First-principles data

DFT-PBEsol predicts that rhombohedral CaZn3O4 in R-3m has a shear modulus (Hill average) of 58.13 GPa, a Young's modulus (Hill average) of 156.1 GPa, an elastic constant C11 of 256.9 GPa, an elastic constant C12 of 134.7 GPa and an elastic constant C13 of 109.4 GPa.

DFT-r2SCAN predicts that tetragonal Zn5In2S8 in I-4m2 has a static permittivity of 9.4.

HISS gives cubic Ti3AuN in Pm-3m a theoretical band gap of 0.00 eV.

DFT-r2SCAN gives monoclinic Cs5K3S2Se2 in Cm (-2.4% uniaxial deformation along [100]) an energy relative to the unstrained cell of 0.976 meV/atom and a uniaxial stress, positive in tension of -0.298 GPa.

DFT-HSE06 gives orthorhombic InAlB2P4 in Pmm2 a volume of 16.7 Å³ per atom.

DFT-PBEsol gives cubic Ta2MoIr in Fm-3m an energy of formation of -0.38 eV per atom.

In experiments on P (P-1), the band gap is 1.9 eV (fibrous red phosphorus). DD-r²SCANH predicts that white elemental phosphorus in P-1 has a theoretical smallest direct gap of 4.426 eV.

DFT-PBEsol gives monoclinic PbGeSTe in Cm a mean electron mass of 0.26 electron masses.

DFT (LDA) gives tetragonal ZrTiPt2Si2 in P-4m2 ((001)-plane biaxial strain: -1.5%) a volume of 17.1 Å³ per atom.

In the lab, Ti (P63/mmc) shows a resistivity of 43.1 μΩ cm (298 K). DFT-r2SCAN predicts that omega-titanium has a resistivity at 300 K of 56.8 μΩ cm.

HISS gives rhombohedral In3Ga2AsP4 in R3m a theoretical smallest direct gap of 1.258 eV.

DFT-PBEsol predicts that TaW2MoCo2 in Fmm2 has a density of states within about 0.2 eV of the Fermi level of 0.937 states/eV per atom, a shear modulus (Hill average) of 138.0 GPa, a Young's modulus (Hill average) of 357.7 GPa, a Drude plasma energy (mean over directions) of 3.306 eV, a resistivity times mean free path, ρλ (mean over directions) of 12.74 10⁻¹⁶ Ω m² and a Poisson's ratio (Hill average) of 0.296.

DFT-HSE06 gives tetragonal AuAg3 in I4/mmm a theoretical band gap of 0.00 eV.

DFT-HSE06 predicts that CuSn2GaO4 in C2/m has a shortest distance from Ga to its first shell of neighbours of 1.920 Å and a longest distance from Ga to its first shell of neighbours of 2.088 Å.

SevenNet-0 (machine-learned potential) gives ScRhZn4 in F-43m (+1.2% uniaxial strain along [001]) an energy relative to the unstrained cell of 0.191 meV/atom and a uniaxial stress, positive in tension of 0.341 GPa.

DFT-PBEsol predicts that orthorhombic VWCuPt in Pmmm has a density of states within about 0.2 eV of the Fermi level of 0.993 states/eV per atom, a mean Fermi velocity of 3.510 10⁵ m/s, a shear modulus (Hill average) of 89.87 GPa, a Young's modulus (Hill average) of 241.4 GPa, a Drude plasma energy (mean over directions) of 5.627 eV and a resistivity times mean free path, ρλ (mean over directions) of 6.434 10⁻¹⁶ Ω m².

DFT-HSE06 predicts that trigonal SrMgZn2Ge2 in P-3m1 ((0001)-plane biaxial strain: -1.6%) has a density of states within about 0.2 eV of the Fermi level of 0.099 states/eV per atom, an energy relative to the unstrained cell of 5.658 meV/atom and a mean in-plane stress, positive in tension of -2.741 GPa.

HISS gives rhombohedral B5N2As2Sb in R3m a theoretical band gap of 0.00 eV.

DFT-PBEsol gives monoclinic Ba4Tl3InAs4 in Cm an energy of formation of -0.74 eV per atom.

r²SCAN+D3(BJ) gives rhombohedral HfZrSnS6 in R3 (constrained to the HfTiSnS6 lattice) a lowest optical phonon at the zone centre (negative if imaginary) of 51.16 cm⁻¹.

DFT-PBEsol gives monoclinic PbCdSn2Te4 in P2/m (-2.4% uniaxial deformation along [001]) (remark: without LO-TO splitting) a top optical phonon of 118 cm⁻¹.

DFT-PBEsol predicts that tetragonal WGeSi in I4mm has a bulk modulus of 211 GPa.

Experiment gives unstrained CoB (Pnma) a band gap of 0 eV (a metal, no gap). DFT (LDA) gives orthorhombic cobalt monoboride (CoB) in Pnma ((010)-plane biaxial strain: +3%) a theoretical band gap of 0.00 eV.

DFT-HSE06 predicts that cubic ScIr2Pb in Fm-3m has a density of states within about 0.2 eV of the Fermi level of 0.227 states/eV per atom, a spin polarisation near the Fermi level of 88.72 % and a largest spin moment on one atom of 0.585 μB.